DFT results

At the SevenNet-l3i5 (machine-learned potential) level, ordered InAs0.5Sb0.5 (No. 156) shows an E_form of -0.16 eV per atom.

At the GGA-PBE level, Li4AgCl5 (No. 139) shows a cell volume per atom of 18.7 Å³/atom.

According to GGA-PBE, a Cu_Zn center in ordered Mg0.8Zn0.2O (No. 166) (1 in 4) has a lattice parameter a of 3.030 Å, a lattice constant c of 36.95 Å, an average nearest-neighbor distance at the 6-coordinate dopant site of 2.168 Å and a relative change in volume per atom of 0.006 %.

According to GGA-PBEsol, a N_O center (next to 1 Ti and 1 Zr) in Pb2ZrTiO6 (No. 99) (8.33% N) has a lattice parameter a of 3.933 Å, a lattice constant c of 8.753 Å, an average nearest-neighbor distance at the 2-coordinate dopant site of 2.179 Å and a relative change in volume per atom of 0.899 %.

According to optB88-vdW, the (001) surface of RhSn (P213) (7.7 Å film) has a near-Fermi-level density of states (DOS, window half-width ≈ 0.2 eV) of 0.617 states/eV per atom.

At the MACE-MPA-0+D3(BJ) (machine-learned potential) level, Sc2InGaO6 (No. 146) shows a compression modulus of 169 GPa.

At the GGA-PBEsol level, a (11-20) slab of KScSTe (No. 160) (6.1 Å film) shows an EA of 3.23 eV.

According to r²SCAN, a (10-10) slab of Ta5NbN6 (No. 189) (9.0 Å film) has a γ_surf of 3.33 J/m².